First-principles data

- the gas-phase reaction [WI5]2 → 2 WI5: PBE0-D3(BJ) (remark: not checked against measurements; a ground state's spin is unsure) ΔH_298K of dissociation 75.5 kJ mol⁻¹, entropy of reaction at 298 K and 1 bar 227 J/(mol K)
- gas-phase reaction Mo3F15 → 3 MoF5: ωB97M(2)//PBE0-D3(BJ) (remark: not checked against measurements; a ground state's spin is unsure) dissociation enthalpy (T = 298 K) 254.1 kJ mol⁻¹
- gas-phase reaction [Sc(OiPr)3]2 → 2 Sc(OiPr)3: r²SCAN-D4//PBE0-D3(BJ) (remark: not checked against measurements) ΔH_298K of dissociation 274.2 kJ mol⁻¹
- gas-phase reaction [AlCl2(NMe2)]2 → 2 AlCl2(NMe2): PBE0-D3(BJ) (remark: not checked against measurements) ΔH_298K of dissociation 276.2 kJ mol⁻¹, entropy of reaction at 298 K and 1 bar 215 J/(mol K)
- the gas-phase reaction Al2Cl6 → 2 AlCl3: PBE0-D3(BJ) ΔH_298K of dissociation 134.5 kJ mol⁻¹, entropy of reaction at 298 K and 1 bar 169 J/(mol K)
- gas-phase reaction [B(NEtMe)3]2 → 2 B(NEtMe)3: PBE0-D3(BJ) (remark: not checked against measurements; a species has a lower, rearranged form; the dimer is a loose pair) ΔH_298K of dissociation 26.3 kJ mol⁻¹, entropy of reaction at 298 K and 1 bar 176 J/(mol K)
- the gas-phase reaction [ZnBr2]2 → 2 ZnBr2: r²SCAN-D4//PBE0-D3(BJ) (remark: not checked against measurements) ΔH_298K of dissociation 87.1 kJ mol⁻¹
- the gas-phase reaction [Cd(NEtMe)2]2 → 2 Cd(NEtMe)2: ωB97M(2)//PBE0-D3(BJ) (remark: not checked against measurements) ΔH_298K of dissociation 152.1 kJ mol⁻¹
- gas-phase reaction [BaH2]2 → 2 BaH2: r²SCAN-D4//PBE0-D3(BJ) (remark: not checked against measurements) ΔH_298K of dissociation 238.7 kJ mol⁻¹
- gas-phase reaction Al2(CH3)6 → 2 Al(CH3)3: CCSD(T)//PBE0-D3(BJ) (remark: not checked against measurements) dissociation enthalpy (T = 298 K) 85.3 kJ mol⁻¹
- gas-phase reaction [AlMe2(OH)]2 → 2 AlMe2(OH): ωB97M(2)//PBE0-D3(BJ) (remark: not checked against measurements) ΔH_298K of dissociation 226.4 kJ mol⁻¹
- gas-phase reaction Co2Cl4 → 2 CoCl2: optB88-vdW//PBE0-D3(BJ) (remark: not checked against measurements; a ground state's spin is unsure) dissociation enthalpy (T = 298 K) 112.7 kJ mol⁻¹
- gas-phase reaction [InEt3]2 → 2 InEt3: ωB97M(2)//PBE0-D3(BJ) (remark: the dimer is a loose pair) ΔH_298K of dissociation 46.7 kJ mol⁻¹
- gas-phase reaction [VH4]2 → 2 VH4: PBE0-D3(BJ) (remark: not checked against measurements; a species has a lower, rearranged form) ΔH_298K of dissociation 261.1 kJ mol⁻¹, entropy of reaction at 298 K and 1 bar 155 J/(mol K)
- gas-phase reaction [BCl2(NMe2)]2 → 2 BCl2(NMe2): CCSD(T)//PBE0-D3(BJ) (remark: not checked against measurements) ΔH_298K of dissociation 73.0 kJ mol⁻¹
- gas-phase reaction [InMe2(OMe)]2 → 2 InMe2(OMe): CCSD(T)//PBE0-D3(BJ) (remark: not checked against measurements) ΔH_298K of dissociation 212.2 kJ mol⁻¹
- the gas-phase reaction [MoMe5]2 → 2 MoMe5: PBE0-D3(BJ) (remark: not checked against measurements; a ground state's spin is unsure; the dimer is a loose pair) ΔH_298K of dissociation 15.7 kJ mol⁻¹, entropy of reaction at 298 K and 1 bar 160 J/(mol K)
- gas-phase reaction [BeEt2]2 → 2 BeEt2: PBE0-D3(BJ) (remark: not checked against measurements) ΔH_298K of dissociation 113.1 kJ mol⁻¹, entropy of reaction at 298 K and 1 bar 203 J/(mol K)
- the gas-phase reaction [La(NH2)3]2 → 2 La(NH2)3: ωB97M(2)//PBE0-D3(BJ) (remark: not checked against measurements) ΔH_298K of dissociation 247.7 kJ mol⁻¹
- gas-phase reaction [Sc(SiH3)3]2 → 2 Sc(SiH3)3: r²SCAN-D4//PBE0-D3(BJ) (remark: not checked against measurements) ΔH_298K of dissociation 370.1 kJ mol⁻¹
- gas-phase reaction [Cu(OiPr)]2 → 2 Cu(OiPr): CCSD(T)//PBE0-D3(BJ) (remark: not checked against measurements) ΔH_298K of dissociation 252.6 kJ mol⁻¹
- gas-phase reaction [BCl2(OtBu)]2 → 2 BCl2(OtBu): ωB97M-V//PBE0-D3(BJ) (remark: not checked against measurements) ΔH_298K of dissociation 53.5 kJ mol⁻¹, ΔG (298 K, 1 bar) -15 kJ mol⁻¹, ΔG (500 K, 1 bar) -62 kJ mol⁻¹, ΔG (700 K, 1 bar) -107 kJ mol⁻¹
- gas-phase reaction [Nb(OH)5]2 → 2 Nb(OH)5: PBE0-D3(BJ) (remark: not checked against measurements) ΔH_298K of dissociation 127.5 kJ mol⁻¹, entropy of reaction at 298 K and 1 bar 241 J/(mol K)
- gas-phase reaction [La(iBu)3]2 → 2 La(iBu)3: r²SCAN-D4//PBE0-D3(BJ) (remark: not checked against measurements) ΔH_298K of dissociation 157.3 kJ mol⁻¹
- the gas-phase reaction [CaEt2]2 → 2 CaEt2: ωB97M-V//PBE0-D3(BJ) (remark: not checked against measurements) ΔH_298K of dissociation 242.4 kJ mol⁻¹, ΔG (298 K, 1 bar) 180 kJ mol⁻¹, ΔG (500 K, 1 bar) 139 kJ mol⁻¹, ΔG (700 K, 1 bar) 99 kJ mol⁻¹
- the gas-phase reaction Mo2F10 → 2 MoF5: ωB97M(2)//PBE0-D3(BJ) (remark: not checked against measurements; a ground state's spin is unsure) dissociation enthalpy (T = 298 K) 128.0 kJ mol⁻¹
- the gas-phase reaction [MoCp(CO)3]2 → 2 MoCp(CO)3: ωB97M(2)//PBE0-D3(BJ) (remark: not checked against measurements) ΔH_298K of dissociation 202.7 kJ mol⁻¹
- gas-phase reaction [SiF2]2 → 2 SiF2: ωB97M(2)//PBE0-D3(BJ) (remark: not checked against measurements) ΔH_298K of dissociation -4.4 kJ mol⁻¹
- the gas-phase reaction [SnMe2]2 → 2 SnMe2: ωB97M(2)//PBE0-D3(BJ) ΔH_298K of dissociation 122.9 kJ mol⁻¹
- gas-phase reaction [NbMe5]2 → 2 NbMe5: r²SCAN-D4//PBE0-D3(BJ) (remark: not checked against measurements; the dimer is a loose pair) ΔH_298K of dissociation 9.8 kJ mol⁻¹
- gas-phase reaction [Zr(NCO)4]2 → 2 Zr(NCO)4: r²SCAN-D4//PBE0-D3(BJ) (remark: not checked against measurements) ΔH_298K of dissociation 92.9 kJ mol⁻¹
- gas-phase reaction [B(SH)3]2 → 2 B(SH)3: CCSD(T)//PBE0-D3(BJ) (remark: not checked against measurements; the dimer is a loose pair) ΔH_298K of dissociation 12.4 kJ mol⁻¹